Calculated properties

[r2SCAN] Pd13In3 (Amm2), neutral Pd vacancy (site 5 of 7), 32-atom cell: mean radial shift ⟨Δr⟩ of the defect's first neighbours (negative if inward) = -0.045 Å, maximum atomic displacement in the host lattice = 0.123 Å
[r2SCAN] ZnTl2SiTe4 (I-42m), neutral missing Tl atom (v_Tl), 32 atoms/cell: mean radial shift ⟨Δr⟩ of the defect's first neighbours (negative if inward) = -0.085 Å, maximum atomic displacement in the host lattice = 0.422 Å
[r2SCAN] GeSiO4 (I4_1md), neutral missing O atom (v_O) (next to 2 Ge and 1 Si), 48 atoms/cell: mean radial shift ⟨Δr⟩ of the defect's first neighbours (negative if inward) = -0.139 Å, maximum atomic displacement in the host lattice = 0.474 Å
[r2SCAN] Cu5Sc (F-43m), neutral missing Cu atom (v_Cu) (16-fold site), 48 atoms/cell: mean radial shift ⟨Δr⟩ of the defect's first neighbours (negative if inward) = 0.024 Å, maximum atomic displacement in the host lattice = 0.033 Å
[PBEsol] Mn2CrGeS6 (R3), neutral Cr-on-Mn antisite (site 1 of 2), 30-atom cell: mean radial shift ⟨Δr⟩ of the defect's first neighbours (negative if inward) = 0.038 Å, maximum atomic displacement in the host lattice = 0.058 Å
[r2SCAN] Pd2Pt9Sb (P4/mmm), neutral missing Pt atom (v_Pt) (site 2 of 4), 24 atoms/cell: mean radial shift ⟨Δr⟩ of the defect's first neighbours (negative if inward) = -0.046 Å, maximum atomic displacement in the host lattice = 0.132 Å
[PBEsol] In6GaNAs6 (P1), neutral As vacancy (site 4 of 6), 42-atom cell: mean radial shift ⟨Δr⟩ of the defect's first neighbours (negative if inward) = -0.407 Å, maximum atomic displacement in the host lattice = 0.552 Å
[r2SCAN] ScCuIn (P31m), neutral Cu vacancy (next to 6 In and 3 Sc), 27-atom cell: mean radial shift ⟨Δr⟩ of the defect's first neighbours (negative if inward) = -0.056 Å, maximum atomic displacement in the host lattice = 0.232 Å
[r2SCAN] RuY6I10 (P-1), neutral antisite Ru on the I sublattice (Ru_I) (site 2 of 5), 34 atoms/cell: mean radial shift ⟨Δr⟩ of the defect's first neighbours (negative if inward) = -0.018 Å, maximum atomic displacement in the host lattice = 0.423 Å
[r2SCAN] In4AgMg5 (P4/mmm), neutral missing In atom (v_In) (site 2 of 2), 40 atoms/cell: mean radial shift ⟨Δr⟩ of the defect's first neighbours (negative if inward) = -0.101 Å, maximum atomic displacement in the host lattice = 0.236 Å
[r2SCAN] InCoIrSc (F-43m), neutral antisite Sc on the In sublattice (Sc_In), 32 atoms/cell: mean radial shift ⟨Δr⟩ of the defect's first neighbours (negative if inward) = -0.044 Å, maximum atomic displacement in the host lattice = 0.053 Å
[r2SCAN] InSr3O (Pm-3m), neutral missing O atom (v_O), 40 atoms/cell: mean radial shift ⟨Δr⟩ of the defect's first neighbours (negative if inward) = 0.152 Å, maximum atomic displacement in the host lattice = 0.152 Å
[r2SCAN] MgHfRhGa (F-43m), neutral Ga vacancy, 32-atom cell: mean radial shift ⟨Δr⟩ of the defect's first neighbours (negative if inward) = -0.098 Å, maximum atomic displacement in the host lattice = 0.200 Å
[r2SCAN] TlK2SbCl6 (R3), neutral missing K atom (v_K) (site 2 of 2), 30 atoms/cell: mean radial shift ⟨Δr⟩ of the defect's first neighbours (negative if inward) = 0.221 Å, maximum atomic displacement in the host lattice = 0.325 Å
[r2SCAN] Nb6Mn3O11 (P-3m1), neutral Mn vacancy (6-fold site), 40-atom cell (remark: not the ground state): mean radial shift ⟨Δr⟩ of the defect's first neighbours (negative if inward) = 0.113 Å, maximum atomic displacement in the host lattice = 0.115 Å
[r2SCAN] Ta3Ba4LiO12 (Im-3m), neutral missing O atom (v_O) (6-fold site), 40 atoms/cell: mean radial shift ⟨Δr⟩ of the defect's first neighbours (negative if inward) = -0.007 Å, maximum atomic displacement in the host lattice = 0.062 Å